First-principles data

With HSE06 hybrid DFT, we obtain for an In dangling bond (backed by two P and one O) with Si in place of the In near the interface of Al2O3 on In-terminated InP(001) (in InP, 0.3 Å from the lower cation-terminated InP(001)/Al2O3 interface (no. 2)) (remark: one site in one model; the defect moves or rebonds away from this site; this method missed its lab check) a (+2/+1) charge transition level above the VBM of InP of 1.06 eV.